DFT results

Compound, Space group, System, Theory, Remark, Result
In1 Pb1 S3, "C2/m, monoclinic", -, r2SCAN+D3(BJ), -, electronic density of states near the Fermi level (within about 0.2 eV) 0.079 states/eV per atom
Au5 Ca1 Si2, "Immm, orthorhombic", +0.5% [010] uniaxial strain, HSE12s+SOC, -, electronic density of states near the Fermi level (within about 0.2 eV) 0.265 states/eV per atom
Nb1 Si2 Zr2, "P4/mbm, tetragonal", -, PBEsol, -, electronic density of states near the Fermi level (within about 0.2 eV) 0.415 states/eV per atom
Ag1 Cu1 Ga3 Ni3, "Pmm2, orthorhombic", under 12 GPa pressure, TASK, -, electronic density of states near the Fermi level (within about 0.2 eV) 0.411 states/eV per atom
Pd4Ge, P4/nbm, on the lattice of Au4Ge, r2SCAN, doubtful, electronic density of states near the Fermi level (within about 0.2 eV) 0.453 states/eV per atom
H6 Li3 Re1, "Fm-3m, cubic", -, PBEsol, -, electronic density of states near the Fermi level (within about 0.2 eV) 0.324 states/eV per atom; spin polarization P close to the Fermi level -100 %; max. atomic spin moment ms 0.654 μ_B
Ti2NbVSi4, Pmmm, -3% biaxial strain in the (010) plane, HSE06, -, electronic density of states near the Fermi level (within about 0.2 eV) 0.307 states/eV per atom
Ir1 Ni5 Ta1 Ti1, "Pmm2, orthorhombic", -, SCAN, doubtful, electronic density of states near the Fermi level (within about 0.2 eV) 0.297 states/eV per atom
ZrMnTe4, P-3m1, -, rev-vdW-DF2, -, electronic density of states near the Fermi level (within about 0.2 eV) 0.536 states/eV per atom; spin polarization P close to the Fermi level -28.41 %; max. atomic spin moment ms 2.944 μ_B
Cr2 Fe1 Te4, "C2/m, monoclinic", -, MS0, -, electronic density of states near the Fermi level (within about 0.2 eV) 0.261 states/eV per atom; spin polarization P close to the Fermi level 47.80 %; max. atomic spin moment ms 3.129 μ_B
Co4GeSi, P4/mmm, -, LDA, -, electronic density of states near the Fermi level (within about 0.2 eV) 1.595 states/eV per atom; spin polarization P close to the Fermi level -34.51 %; max. atomic spin moment ms 0.244 μ_B
Cu8 W1, "I4/mmm, tetragonal", -, HSE12s, -, electronic density of states near the Fermi level (within about 0.2 eV) 0.391 states/eV per atom
Hg1 Se5 Sn4, "I4/mmm, tetragonal", -, WC, -, electronic density of states near the Fermi level (within about 0.2 eV) 0.236 states/eV per atom
Fe1 Ga4 Sc2 Sn2, "I4/mmm, tetragonal", (001) in-plane biaxial strain of +1.5%, LDA, -, electronic density of states near the Fermi level (within about 0.2 eV) 0.260 states/eV per atom; elastic strain energy 4.629 meV per atom; mean in-plane stress σ∥ (positive = tensile) 2.616 GPa
UAgSn, P63/mmc, -, SCAN+rVV10, -, electronic density of states near the Fermi level (within about 0.2 eV) 1.063 states/eV per atom; spin polarization P close to the Fermi level 47.34 %; max. atomic spin moment ms 2.996 μ_B
Hf1 Mn2 Nb1, "P4/mmm, tetragonal", -, r2SCAN, -, electronic density of states near the Fermi level (within about 0.2 eV) 1.161 states/eV per atom; ⟨vF⟩ 3.827 10⁵ m/s; spin polarization P close to the Fermi level -33.94 %; max. atomic spin moment ms 2.586 μ_B